First-principles data

a mean-field microkinetic model on RPBE//rev-vdW-DF2 (worse than guessing on published processes) predicts that thermal atomic layer deposition of molybdenum on the Mo(110) surface using sequential pulses of Mo(EtCp)2H2 and N2O (doses: 10 Pa for 2 s then 100 Pa for 10 s, with 5 s purges) (remark: this model missed its lab check; the precursor already loosens a ligand as it lands; the model has no sink for the precursor's carbon, so any that stays limits growth; saturation is unsure, as dense layers rebuild the surface; no growth of Mo, with solid Mo4O11 favoured; that may be false, as this functional puts deposition too far uphill) has a net GPC (Mo, 100 °C) of 0.00 atoms/nm² and a net GPC (Mo, 200 °C) of 0.00 atoms/nm².